DFT results

According to evGW0@PBEsol, BeO (space group P63/m) has a calculated minimum direct band gap of 9.308 eV. Experiment gives BeO (P63mc) a band gap of 10.6 eV.